- HfTiAsP [P-3m1]: DFT-r2SCAN barycentre of the filled part of the As 4p band referenced to the Fermi energy -3.49 eV, number of electrons in occupied 3p states per P atom 3.8, barycentre of the filled part of the P 3p band referenced to the Fermi energy -4.35 eV
- CuAu2F8 [P21/c]: r2SCAN+U number of electrons in occupied 3d states per Cu atom 9.1, VBM-referenced center of mass of the occupied Cu 3d partial DOS -3.11 eV, number of electrons in occupied 5d states per Au atom 8.6, VBM-referenced center of mass of the occupied Au 5d partial DOS -2.68 eV, number of electrons in occupied 2p states per F atom 5.6, VBM-referenced center of mass of the occupied F 2p partial DOS -3.11 eV
- PbGa₂I₂Br₂ [C2/m, no. 12]: r2SCAN+rVV10 number of electrons in occupied 5p states per I atom 5.2, VBM-referenced center of mass of the occupied I 5p partial DOS -1.67 eV, number of electrons in occupied 4p states per Br atom 5.3, VBM-referenced center of mass of the occupied Br 4p partial DOS -2.47 eV
- Tb₅Sb₃ [P6₃/mcm, no. 193]: r2SCAN+rVV10 11 component of the elastic stiffness tensor in Voigt notation 141 GPa, 12 component of the elastic stiffness tensor in Voigt notation 60.6 GPa, 13 component of the elastic stiffness tensor in Voigt notation 35.0 GPa, 33 component of the elastic stiffness tensor in Voigt notation 129 GPa, 44 component of the elastic stiffness tensor in Voigt notation 40.4 GPa
- Hf₂Au₆Zn [C2/m, no. 12]: DFT-r2SCAN mean net atomic charge of Hf from Bader analysis 1.91 e, mean net atomic charge of Au from Bader analysis -0.74 e, mean net atomic charge of Zn from Bader analysis 0.61 e
- Zr3Ni [Cmcm]: DFT-r2SCAN g(EF) 1.11 per eV per atom
- AgAuZn₂ [Cm, no. 8]: DFT-r2SCAN N(EF) with SOC 0.23 per eV per atom
- Ni₄PtCu [Cmmm, no. 65]: DFT-r2SCAN N_3d(EF) of Ni in states/(eV·Ni atom) 1.48, N_5d(EF) of Pt in states/(eV·Pt atom) 0.66, N_3d(EF) of Cu in states/(eV·Cu atom) 0.42
- Pd2SbTe [P-6m2]: DFT-r2SCAN number of electrons in occupied 5s states per Te atom 1.8, barycentre of the filled part of the Te 5s band referenced to the Fermi energy -11.93 eV, number of electrons in occupied 5p states per Te atom 4.2, barycentre of the filled part of the Te 5p band referenced to the Fermi energy -3.82 eV
- FrNaSO₄ [P2₁/m, no. 11]: DFT-HSE06 calculated minimum vertical gap between the valence and conduction bands 6.43 eV, calculated band gap including spin-orbit coupling 6.35 eV, calculated Eg^dir (with SOC) 6.41 eV
- Co2PdPt9 [P4/mmm]: DFT-r2SCAN number of electrons in occupied 3d states per Co atom 7.5, barycentre of the filled part of the Co 3d band referenced to the Fermi energy -2.79 eV, number of electrons in occupied 4d states per Pd atom 9.2, barycentre of the filled part of the Pd 4d band referenced to the Fermi energy -2.80 eV, number of electrons in occupied 5d states per Pt atom 9.0, barycentre of the filled part of the Pt 5d band referenced to the Fermi energy -3.52 eV
- Bi₂(SO₄)₃ [C2/c, no. 15]: r2SCAN shifted to the HSE06 gap+SOC photon energy at which the direct absorption coefficient reaches 1 μm⁻¹ 4.61 eV, calculated excess of the optical onset over the energy gap 0.08 eV, photon energy at which the direct absorption coefficient reaches 10 μm⁻¹ 4.80 eV, α at 589 nm (direct transitions only) 0.00 per μm, photovoltaic efficiency limit of a 0.5 μm film from direct optical transitions 0.0 %